Computed values

With r2SCAN+rVV10, we obtain for trigonal KAgZrF₆ [P312] (at 10 GPa) a cell volume per atom of 14.1 Å³/atom.
Calculations on tetragonal Sr₂PdAgN [P4/mmm] with DFT (LDA) yield a near-Fermi-level density of states (DOS, window half-width ≈ 0.2 eV) of 0.454 states/eV per atom.
With SCAN+rVV10, we obtain for hexagonal TiMoAl [P6₃/mmc] a cell volume per atom of 15.5 Å³/atom.
With LDA (VWN), we obtain for cubic Zr₄AlN₃ [Pm3̄m] a near-Fermi-level density of states (DOS, window half-width ≈ 0.2 eV) of 0.363 states/eV per atom.
With MS-B86bl, we obtain for trigonal TiMnTe₄ [P3̄m1] a theoretical energy band gap of 0.00 eV.
Calculations on rhombohedral Na₃Ag₃Sb₂ [R3̄m] with vdW-DF2 yield an E_form of -0.32 eV atom⁻¹.
With DFT (r2SCAN), we obtain for tetragonal BaMg₂Sb₂ [I4/mmm] an E_form of -0.92 eV atom⁻¹.
With DFT (r2SCAN), we obtain for trigonal PdAuAgSn₂ [P3m1] (on the lattice of PdAuCuSn2) a near-Fermi-level density of states (DOS, window half-width ≈ 0.2 eV) of 0.276 states/eV per atom, a direction-averaged Drude plasma frequency of 5.970 eV, an intraband plasma frequency ω_p (E ∥ ab) of 6.584 eV, an intraband plasma energy for polarisation parallel to the c axis of 4.497 eV, an orientation-averaged ρλ product of 14.08 10⁻¹⁶ Ω m² and a product of resistivity and electron mean free path in the ab plane of 11.97 10⁻¹⁶ Ω m².
As measured, BeSe (zincblende, F-43m) has a smallest direct gap of 5.5 eV (direct gap at zone centre). With M11, we obtain for trigonal BeSe [P3̄m1] a theoretical minimum direct band gap of 9.500 eV.
Calculations on Ca7Be [P-6m2] with DFT (LDA) yield a near-Fermi-level density of states (DOS, window half-width ≈ 0.4 eV) of 1.259 states/eV per atom.
Calculations on tetragonal ScTa₂Ga₄ [I4/mmm] with hybrid DFT (HSE06) (remark: doubtful: it includes the strain energy of another functional's geometry) yield an E_form of -0.45 eV atom⁻¹.
Calculations on tetragonal LiH₄WNS₄ [I4̄] with PET-MAD-S 1.6+D3(BJ) (machine-learned potential) (remark: without LO-TO splitting) yield an ω_max(Γ) of 3322 1/cm.
Calculations on orthorhombic Ag₂ZnGeS₂Te₂ [Fmm2] with PET-OMAD-S (machine-learned potential) yield a polycrystalline shear modulus in the Voigt-Reuss-Hill approximation of 13.65 GPa, a Young's modulus (Voigt–Reuss–Hill average) of 37.80 GPa, a Poisson's ratio ν_H in the Hill approximation of 0.385, a speed of sound (longitudinal, polycrystalline) of 3.616 km s⁻¹, a transverse wave speed c_T in a polycrystalline solid of 1.564 km s⁻¹ and a θ_D^el of 179.8 K.
With r2SCAN+SOC, we obtain for orthorhombic BaTiRhP₂ [F222] a near-Fermi-level density of states (DOS, window half-width ≈ 0.4 eV) of 0.430 states/eV per atom.
Calculations on hexagonal NaCdSb [P6₃/mmc] with DFT (r2SCAN) yield a cell volume per atom of 28.4 Å³/atom.
With sX-LDA, we obtain for tetragonal GeSi₂ [I4₁/amd] (-1% uniaxial strain along [100]) a theoretical minimum direct band gap of 0.699 eV.
Calculations on SrAuSi [Pmma] with PET-OMAD-S (machine-learned potential) (remark: without LO-TO splitting) yield an ω_max(Γ) of 411 1/cm.
With hybrid DFT (HSE06), we obtain for tetragonal zircon BiVO₄ (+1.6% uniaxial strain along [100], other dimensions held) a theoretical energy band gap of 3.97 eV.
With r2SCAN+D4, we obtain for CdPSe3 [R-3] (remark: doubtful: it includes the strain energy of another functional's geometry) an E_form of -0.41 eV atom⁻¹.
Calculations on tetragonal LaCuBi₂ [P4/nmm] with hybrid DFT (HSE06) yield a compression modulus of 61 GPa.
Calculations on cubic SrRuO₃ with PBEsol+DMFT yield a maximum PM-phase persistent d-shell moment of 1.067 μB, a largest instantaneous d-shell magnetic moment of 1.785 μB and a mass enhancement m*/m of 2.264.
With MACE-MPA-0 (machine-learned potential), we obtain for tetragonal SmBi₂O₄Br [P4/mmm] an E_form of -2.14 eV atom⁻¹.
Calculations on tetragonal Ba₃Ti₂S₇ [I4/mmm] with revTPSS (remark: doubtful: it includes the strain energy of another functional's geometry) yield an E_form of -1.84 eV atom⁻¹.
With PET-MAD-S 1.6 (machine-learned potential), we obtain for hexagonal V₄ZnSnC₂ [P6̄m2] an E_form of -0.42 eV atom⁻¹.